Computed values

GaLuPAs (Pmm2), (010) in-plane biaxial strain of +0.8% by PBEsol → E<sub>strained</sub> − E<sub>unstrained</sub> 1.098 meV per atom, mean in-plane normal stress in the tension-positive convention 0.920 GPa